At the ωB97M-V//PBE0-D3(BJ) level, the gas-phase reaction AlMe2(OMe) → AlHMe2 + HCHO (remark: not checked against measurements) shows a reaction enthalpy at 298 K of 226.0 kJ/mol, a Gibbs energy of reaction at 298 K and 1 bar of 183 kJ/mol, a Gibbs energy of reaction at 500 K and 1 bar of 153 kJ/mol and a Gibbs energy of reaction at 700 K and 1 bar of 122 kJ/mol.